Simulation summary

Crystal	Space group	System	Functional	Remark	Result	experiment
Ge3Sn	P3m1	-	DFT (r2SCAN)	-	frequency of the lowest Γ-point optical mode (negative values denote imaginary frequencies) 47.71 cm-1	-
Mg2SiO4	I4/mmm	at 10 GPa	DFT (PBE)	-	unit cell dimension a 3.437 angstrom; lattice parameter c 10.60 angstrom; D_calc 3.732 g/cc; mean nearest-neighbor separation 1.797 angstrom; shortest bond length from Mg to its first coordination sphere 1.930 angstrom; longest Mg–neighbour distance in the first coordination sphere 1.930 angstrom	Mg2SiO4 (forsterite, Pnma) at ambient pressure: density = 3.214 g/cm³ (at STP)
O4 Ti1 V1	Pmn2_1	under biaxial strain of +1.5% in the (001) plane	DFT (r2SCAN)	-	near-Fermi-level density of states (DOS, window half-width ≈ 0.4 eV) 0.300 states/eV per atom; spin polarization near the Fermi level 99.88 %; maximum site-projected spin moment 1.078 μ_B	-
Co1 Cu1 O8 Rh4	F-43m	-	RPBE	-	net magnetization 0.24 Bohr magnetons per atom	-
ordered Ga0.5Al0.5Sb0.25As0.75	Fmm2	P = 1 GPa	DFT (PBEsol)	-	calculated band gap 0.60 eV	-
TaSn	P63/mmc	-	DFT (PBEsol)	-	V/N 26.7 A^3/atom	-
AlNiCu	I4mm	-	DFT (PBE)	-	near-Fermi-level density of states (DOS, window half-width ≈ 0.2 eV) 0.436 states/eV per atom; ⟨v_F⟩ 6.722 10⁵ m/s	-
Co6 In2 Mn3 Sb1	P-3m1	-	DFT (r2SCAN)	doubtful: it includes the strain energy of another functional's geometry	enthalpy of formation -0.09 eV per atom	-
Mg3ZnS4	P4/mmm	at 6 GPa	DFT (PBEsol)	-	H − H(R-3m) -0.80 meV/atom	-
NbReSi4	C2/m	+1.6% biaxial strain in the (001) plane	PET-OMAD-S (machine-learned potential)	-	V/N 13.9 A^3/atom	-
Hf1 Lu1	P-6m2	at the lattice parameters of HfZr	DFT (PBEsol)	-	calculated band gap 0.00 eV	-
S1 Se1 Ti1	P3m1	-	PBE+D3(BJ)	-	V/N 19.4 A^3/atom	-